Mg2Cd5Se2Te5 (Cm), neutral Se vacancy (next to 1 Cd and 3 Mg), 42-atom cell, from the pure elements; SCAN+rVV10 (remark: doubtful: it includes the strain energy of another functional's geometry); energy of formation: 3.79 eV
Sn3Ge6Si (Cm), Al substituting for Sn (site 1 of 3), 1 in 9; PET-OMAD-S (machine-learned potential); substitution energy: 0.04 eV
SrMg2Pt (R3m), Au substituting for Pt, 1 in 8; PBEsol; DOS within ~0.4 eV of E$_{F}$: 0.558 states/eV per atom
Mg$_{6}$PtAg$_{2}$ intermetallic (P$\bar{3}$m1), (10$\bar{1}$1) face, 3.7 Å thick; r2SCAN+SOC (remark: doubtful); DOS within ~0.2 eV of E$_{F}$: 0.463 states/eV per atom
copper bismuth telluride CuBiTe$_{3}$ (Cmc2$_{1}$); HSE06; ΔE$_{f}$: -0.17 eV/atom
B$_{2}$MgS$_{4}$ (I4/m), neutral magnesium vacancy, supercell of 56 atoms; PBEsol (remark: doubtful); total spin moment per cell: 0.301 μ_B; highest spin moment of any atom: 0.028 μ_B
Sc2Mn2CSi2 (I4/mmm), neutral carbon monovacancy (VC), vs. pure elements, 35 atoms/cell; PBEsol; energy of formation: 0.25 eV
La$_{2}$Rh$_{3}$Zn intermetallic (R$\bar{3}$m); r2SCAN+rVV10+SOC; DOS within ~0.4 eV of E$_{F}$: 0.445 states/eV per atom
WCuAl (P3112), (11-20) surface, 8.8 Å film; r2SCAN; vacuum work function: 4.43 eV
scandium carbide Sc$_{4}$C$_{3}$ (I$\bar{4}$3d), ruthenium dopant on a scandium site, site fraction 1/16; r2SCAN; lattice parameter along the a axis: 7.130 Å; average bond length at the dopant site (3 nearest neighbors): 2.247 Å; volumetric strain based on volume per atom: -3.087 %
molybdenum nickel silicide MoNiSi (Pnma), (100) face, 8.9 Å thick; r2SCAN; DOS within ~0.2 eV of E$_{F}$: 0.548 states/eV per atom
gallium telluride Ga$_{7}$Te$_{10}$ (R32), indium dopant on a gallium site (site 1 of 3), site fraction 1/14; HSE06; calculated largest gap near E$_{F}$: 1.629 eV; calculated electronic gap between occupied and empty levels: 1.629 eV
scandium hafnium palladium germanide Sc$_{2}$HfPd$_{3}$Ge$_{3}$ (Amm2), (010) face, 11.6 Å thick; r2SCAN; vacuum work function: 3.53 eV
AgCdLiS$_{2}$Se$_{2}$Si (P1); PBEsol; ΔE$_{f}$: -0.64 eV/atom
lithium barium niobium oxide LiBa$_{3}$Nb$_{2}$O$_{9}$ (P$\bar{3}$m1), neutral lithium-on-barium antisite (site 1 of 2), supercell of 45 atoms; PBEsol; DOS within ~0.4 eV of E$_{F}$: 0.693 states/eV per atom
yttrium nickel boride YNiB$_{4}$ (I4/mmm); PBEsol+DMFT; maximum dynamically screened moment of a d shell in the paramagnetic state: 0.061 μ_B; largest instantaneous d-electron local moment: 1.066 μ_B
NbAu4 (I4/mmm); PET-OMat-S (machine-learned potential); single-crystal elastic constant C44: 30.51 GPa; Poisson's ratio (Hill): 0.407; longitudinal sound speed in the polycrystalline material: 3.321 km s⁻¹; transverse elastic wave velocity in the polycrystal: 1.315 km s⁻¹; Debye temperature (elastic): 169.5 K
cesium zinc arsenide (CsZn4As3) (P4/mmm), neutral arsenic monovacancy (VAs) (4-fold site), vs. pure elements, 32 atoms/cell; HSE06 (remark: doubtful: it includes the strain energy of another functional's geometry); energy of formation: 2.35 eV
F$_{3}$Li$_{3}$MoO$_{3}$ (R3); r2SCAN; atomic volume: 10.1 Å^3/atom
zirconium indium nitride Zr$_{4}$In$_{2}$N (I4$_{1}$/amd), (101) face, 8.7 Å thick; r2SCAN; vacuum work function: 3.34 eV
MgRh$_{4}$Zn$_{3}$ intermetallic (R$\bar{3}$m), (11$\bar{2}$0) face, 4.2 Å thick; N12 (remark: doubtful); DOS within ~0.2 eV of E$_{F}$: 1.605 states/eV per atom
calcium zinc germanide CaZnGe (P6$_{3}$/mmc), neutral calcium vacancy, supercell of 24 atoms; HSE06; DOS within ~0.4 eV of E$_{F}$: 0.336 states/eV per atom
FeGaIr$_{2}$PdTi$_{2}$Zn (I2$_{1}$2$_{1}$2$_{1}$); BLYP (remark: doubtful: it includes the strain energy of another functional's geometry); energy of mixing ΔE$_{mix}$ (reference states: Ti$_{2}$FeIr$_{2}$PdZn$_{2}$ and Ti$_{2}$FeIr$_{2}$PdGa$_{2}$, both in space group P$\bar{4}$m2): -11.92 meV/atom
TaCu$_{2}$Al intermetallic (P4/mmm); PET-OMat-S (machine-learned potential); ΔE$_{f}$: -0.12 eV/atom